Simulation summary

According to r2SCAN+rVV10 shifted to the HSE06 gap, C8H4Cu2IN5 (No. 15) has a calculated onset above band gap of 0.04 eV, an onset of direct absorption at 10 per μm of 3.07 eV, a direct absorption at 589 nm of 0.00 per μm and an efficiency of an ideal solar cell 0.5 μm thick by direct absorption of 10.1 %.

At the r2SCAN level, intermetallic Mg5Au4 (No. 193) shows a reflectance (450 nm) of 81 %, a reflectance (550 nm) of 81 %, a reflectance (633 nm) of 83 % and a reflectance (650 nm) of 83 %.

According to r2SCAN+rVV10, the cesium copper gold iodide Cs2Cu2AuI6 (No. 12) has a quadrupole coupling size (Cu) of 37.5 MHz and a highest NQR line (Cu) of 19.0 MHz.

At the r2SCAN level, the lanthanum palladium germanide La3Pd7Ge4 (No. 12) shows a states at the Fermi level per eV per atom of its element (La 5d) of 0.58, a states at the Fermi level per eV per atom of its element (La 4f) of 0.069, a states at the Fermi level per eV per atom of its element (Pd 4d) of 0.26, a states at the Fermi level per eV per atom of its element (Ge 4s) of 0.034 and a states at the Fermi level per eV per atom of its element (Ge 4p) of 0.57.

At the r2SCAN+rVV10 level, Br5 Cs2 Ge1 Li1 (No. 36) shows a calculated least direct gap of 3.06 eV.

According to r2SCAN, the strontium lanthanum silver silicide SrLaAgSi3 (No. 69) has a formation energy of -0.64 eV per atom.

At the r2SCAN level, BaAgIn2 (R3m) shows a mean Bader charge (Ba) of 1.24 e, a mean Bader charge (Ag) of -0.62 e and a mean Bader charge (In) of -0.31 e.

According to r2SCAN+rVV10, the francium tin chloride FrSn2Cl5 (No. 140) has a mean Bader basin volume (Fr) of 40.9 Å³, a mean Bader basin volume (Sn) of 22.4 Å³ and a mean Bader basin volume (Cl) of 31.3 Å³.

At the r2SCAN+rVV10 level, the rubidium palladium telluride RbPdTe (No. 12) shows a colour CIELAB (L*) of 49, a colour CIELAB (a*) of 18, a colour CIELAB (b*) of -2 and a colour CIELAB (C*) of 18.

According to r2SCAN+U, the cesium iron iridium oxide CsFeIrO6 (No. 149) has a states at the Fermi level of 0.24 per eV per atom.

According to r2SCAN+U, the strontium iron vanadium oxide Sr3Fe2VO9 (No. 164) has a field gradient Vzz (Fe) of -1.39 ×10²¹ V/m², a field gradient's asymmetry (Fe) of 0.46, a field gradient Vzz (V) of 0.60 ×10²¹ V/m², a field gradient's asymmetry (V) of 0.11, a quadrupole coupling size (V) of 0.758 MHz and a highest NQR line (V) of 0.162 MHz.

According to r2SCAN, the rubidium potassium lead oxide RbKPbO3 (No. 15) has a quadrupole coupling size (K) of 3.69 MHz, a highest NQR line (K) of 1.87 MHz, a field gradient Vzz (Pb) of -27.8 ×10²¹ V/m² and a field gradient's asymmetry (Pb) of 0.64.